Simulation summary

m-zirconia, Mo substitutional on Zr, charge 0, spin 1, about C1 symmetry, nucleus: Zr with 7 O at 2.05 to 2.28 Å, 3.43 Å from the atom with the most spin by r2SCAN on HSE06 geometries (remark: hardly checked against measurements for such a metal; the isotropic part lacks core polarization; in a test radical the isotropic part was over 25% off the all-electron value) → axial ⁹¹Zr hyperfine coupling b (A∥ = a + 2b) -0.41 MHz